DFT results

PBEsol at r²SCAN's lattice gives Sn on Si's site next to interstitial H in alpha-quartz SiO2 in P3221 (charge -1, C1 symmetry, local vibrational mode: the highest of 2, mainly a stretch of O-H) (remark: rough, as the stretch pulls hard on its neighbours) a harmonic mode frequency ω (72-site supercell, Brillouin zone sampled at one point) of 2862 cm^-1. r²SCAN+rVV10 gives a gain peak (mostly the antisymmetric C-H stretch of CH3 bonded to N) in the infrared difference spectrum (after less before, reacting groups only, field normal to the surface, 20 cm-1 line width) of the step Si-H* + Hf(NEtMe)4 → Si-Hf(NEtMe)3* + HNEtMe on H-terminated Si(111) (one H per surface Si atom) (A$_{cell}$ = 1.2 nm²) (remark: the product may have lower forms) a harmonic vibrational wavenumber ν̃ of 3000 cm^-1.